DFT results

[ωB97M-V/SMD//B3LYP-D4] first transition state in the aqueous cleavage of the Si-Si bond of Si(SiH3)(OH)2-SiH3 (a cluster model of silicon) by water (helped by NH3), 3 further explicit waters, etchant at 1 mol/L, associative path; at this point: Si-O forms and H transfer: Si-Si Wiberg bond order (bond to the leaving group) = 0.92, intrinsic atomic orbital charge on the central Si = 1.06 e, intrinsic atomic orbital charge on the leaving Si = 0.32 e, Si-O Wiberg bond order (forming bond) = 0.31
[harmonic transition-state theory on RPBE//rev-vdW-DF2] reaction CH3C(CH2)CHC(CH3)CH2O* → dmpd* + O* on Ru(0001), dmpd: 2,4-dimethylpentadienyl: log10 of the forward rate constant in s⁻¹ (200 °C) = 7.0, log10 of the forward rate constant in s⁻¹ (300 °C) = 8.2, log10 of the forward rate constant in s⁻¹ (400 °C) = 9.0, log10 of the backward rate constant in s⁻¹ (300 °C, per site at unit coverages) = -2.5